Computed values

1. trigonal CoIn3Pt2 (P-3m1): DFT-LDA calculated band gap 0.00 eV
2. SO3 (P-421c), at 3 GPa: LC-ωPBE calculated band gap 13.59 eV
3. chalcopyrite BCuSe2: SCAN calculated band gap 1.70 eV
4. C2H4N2Te2 (P21/c): HSE06+D3 calculated band gap 1.76 eV
5. hexagonal Fe2InN (P63/mmc): HSE06 hybrid DFT calculated band gap 0.00 eV
6. Ir6GaAl5 (Cmmm), on the lattice of Co6GaAl5: vdW-DF3-opt1 calculated band gap 0.00 eV
7. VMn3 (Pm-3m): r2SCAN meta-GGA calculated band gap 0.00 eV
8. tetragonal CdHgO2 (P4/nmm): r2SCAN meta-GGA calculated band gap 0.00 eV
9. AsS2 (C2/m), +2% uniaxial strain along [010]: r²SCAN+D3(BJ) calculated band gap 0.96 eV
10. L10 AuCu, -4.5% biaxial strain parallel to (100), zero out-of-plane strain: r²SCAN+SOC calculated band gap 0.00 eV
11. monoclinic Ge7Si3Sn6 (Pm): r2SCAN meta-GGA calculated band gap 0.00 eV
12. tetragonal PPd6Te2 (I4mm): HSE06 hybrid DFT calculated band gap 0.00 eV
13. rhombohedral arsenious oxide (R3m), uniaxially strained by -1% along [1-100]: HSE06+D3 calculated band gap 4.62 eV [lab value: unstrained As2O3 (monoclinic, P21/c): band gap 4.0 eV]
14. CsZnCdBO3Cl2 (R3): HSE06 hybrid DFT calculated band gap 4.78 eV
15. tetragonal Au3Mn2 (I4/mmm): DFT-LDA calculated band gap 0.00 eV
16. monoclinic CdSe4Zn (P21/c): r2SCAN meta-GGA calculated band gap 1.07 eV